Ni₂SbPO₈ (Imm2) by DFT (PBEsol) -> density of states within about 0.4 eV of the Fermi energy 0.283 states/eV per atom, spin polarization near the Fermi level 7.97 %, maximum local spin moment 0.850 μB
ZnSn₅Se₃Te₃ (P3m1), on the lattice of Cd5ZnSe3Te3 by hybrid DFT (HSE06) -> density of states within about 0.4 eV of the Fermi energy 0.231 states/eV per atom
In5AlN4P2 (P3m1), +2% uniaxial strain along [11-20], other dimensions held by AM05 -> density of states within about 0.4 eV of the Fermi energy 0.090 states/eV per atom
Cu2CdSnS3Se (Cc) by DFT (r2SCAN) -> density of states within about 0.4 eV of the Fermi energy 0.307 states/eV per atom, energy measured from that of the Cm ordering with an unlike-pair fraction of 67% 84.12 meV per atom
IrTi (Pmma) by SCAN -> density of states within about 0.4 eV of the Fermi energy 0.743 states/eV per atom
NpSn3 (Pm-3m) by PBEsol+SOC -> density of states within about 0.4 eV of the Fermi energy 1.448 states/eV per atom, maximum local spin moment 3.186 μB, magnitude of the largest atomic orbital magnetic moment 2.804 μB; vs experiment: ordered moment 0.28 μB (for Np)
CuPt₆Sb (I4/mmm) by DFT (LDA) -> density of states within about 0.4 eV of the Fermi energy 0.752 states/eV per atom
Ga2Al4N3As3 (P3m1), +1.6% uniaxial strain along [1-100], other dimensions held by DFT (LDA) -> density of states within about 0.4 eV of the Fermi energy 0.100 states/eV per atom
Ni₉FeHf₂ (P4/mmm) by DFT (PBEsol) -> density of states within about 0.4 eV of the Fermi energy 0.529 states/eV per atom, spin polarization near the Fermi level -22.18 %, maximum local spin moment 3.052 μB
Si₂CAs₄ (Aea2) by DFT (PBEsol) -> density of states within about 0.4 eV of the Fermi energy 0.185 states/eV per atom
La₆SbBi₅ (C2/m), +1.5% uniaxial strain along [100] by vdW-DF -> density of states within about 0.4 eV of the Fermi energy 0.192 states/eV per atom
ordered GeSTe₀.₅Se₀.₅ (Pmc2₁) by vdW-DF-C09 -> density of states within about 0.4 eV of the Fermi energy 0.241 states/eV per atom
Hf₃ScC₂Te₂ (P3m1) by rMS-RPBEl -> density of states within about 0.4 eV of the Fermi energy 0.319 states/eV per atom
Mg₅Ag (I4/mcm), on the lattice of AgIn5 by DFT (PBEsol) -> density of states within about 0.4 eV of the Fermi energy 0.412 states/eV per atom
Pt₃Pd₃Fe₂ (Fmmm) by DFT (PBEsol) -> density of states within about 0.4 eV of the Fermi energy 1.001 states/eV per atom, maximum local spin moment 3.303 μB
MoWC (Pca2₁), +1.6% uniaxial strain along [001] by r2SCAN+rVV10 -> density of states within about 0.4 eV of the Fermi energy 0.497 states/eV per atom, strain energy per atom 3.921 meV per atom, uniaxial stress σ (positive in tension) 6.347 GPa